Compound, Space group, Theory, Mean first-shell distance ⟨R⟩ for the Ir site [angstrom]
Ir-Al compound Ir7Al3, C2/m, DFT (PBEsol), 2.746
Ir2Ag3Cu2, C2/m, DFT (PBEsol), 2.463
Ir-Ni-Cu-Al compound Ir2NiCu2Al5, Cm, r2SCAN meta-GGA, 2.636